[TM] orthorhombic AlB2Ga2N5 [No. 44], sheared by +5.4% between the [010] and [001] axes (remark: doubtful): harmonic average of the effective mass of holes over crystal directions = 0.820 m_0